RPBE//r²SCAN+rVV10 run on tetragonal SrTiO3(001) with SrO termination, initially bare, after exchange of 0.8 O/nm², each for 2 F, 1.21 nm² cell finished: shift of the vacuum level from the unmodified surface (against the potential deep in the slab) = 0.61 eV
RPBE//r²SCAN+rVV10 run on GaN(10-10) with one OH on each top Ga and one H on each top N, after adsorption of 6.1 HCl per nm², 0.99 nm² cell (remark: a rebuilt layer, which a real surface needn't reach) finished: shift of the vacuum level from the unmodified surface (against the potential deep in the slab) = 1.17 eV
r²SCAN+rVV10 run on initially clean GaAs(110) after adsorption of 3.0 F atoms per nm², 1.35 nm² cell (remark: a rebuilt layer, which a real surface needn't reach; this method missed its lab check on level shifts) finished: shift of the vacuum level from the unmodified surface (against the potential deep in the slab) = 0.92 eV
HSE06//r²SCAN+rVV10 run on hydroxylated MgO(111) with 13.1 bridging OH/nm², plus 8.7 adsorbed HCl/nm², 0.92 nm² cell (remark: a rebuilt layer, which a real surface needn't reach) finished: shift of the vacuum level from the unmodified surface (against the potential deep in the slab) = 4.22 eV
RPBE//r²SCAN+rVV10 run on β-Si3N4(0001) with 6.0 OH and 6.0 NH per nm², after adsorbing 0.7 HF per nm², 1.50 nm² cell (remark: the starting surface has a lower form) finished: shift of the vacuum level from the unmodified surface (against the potential deep in the slab) = -0.63 eV
RPBE//r²SCAN+rVV10 run on 4H-SiC(000-1) slab whose top C atoms each carry one H, after adsorbing 2.0 HF per nm², 0.98 nm² cell (remark: a rebuilt layer, which a real surface needn't reach; on the hexagonally stacked one of this polytype's two terraces; r2SCAN+rVV10 missed its lab check on level shifts) finished: shift of the vacuum level from the unmodified surface (against the potential deep in the slab) = 0.98 eV
r²SCAN+rVV10 run on initially bare α-Al2O3(1-102), after replacing 6.6 O per nm² by S, 1.22 nm² cell (remark: a rebuilt layer, which a real surface needn't reach) finished: shift of the vacuum level from the unmodified surface (against the potential deep in the slab) = 1.57 eV
r²SCAN+rVV10 run on diamond(100)-(2×1), with one H on each dimer atom, after replacing 15.8 H per nm² by Br, 1.01 nm² cell (remark: a rebuilt layer, which a real surface needn't reach; this method missed its lab check on level shifts) finished: shift of the vacuum level from the unmodified surface (against the potential deep in the slab) = 2.16 eV
HSE06//r²SCAN+rVV10 run on Si(111):H with one H on every top-layer Si atom, after uptake of 1.7 HCl per nm², 1.15 nm² cell (remark: a rebuilt layer, which a real surface needn't reach; r2SCAN+rVV10 missed its lab check on level shifts) finished: shift of the vacuum level from the unmodified surface (against the potential deep in the slab) = 0.30 eV
rev-vdW-DF2//r²SCAN+rVV10 run on α-cristobalite SiO2(101) carrying 4.9 Q3 silanols per nm², with 1.2 OH per nm² exchanged for Cl, 1.63 nm² cell finished: shift of the vacuum level from the unmodified surface (against the potential deep in the slab) = 0.16 eV